DFT results

We ran HSE12s on BaSr3Hf4O12 (space group P4/mmm) (on the lattice of BaSr3Ti4O12) and found that its calculated minimum direct band gap is 5.858 eV. We ran GGA-PBEsol on CdZn4SSe4 (space group I-4m2) (remark: doubtful) and found that its static dielectric constant is 10.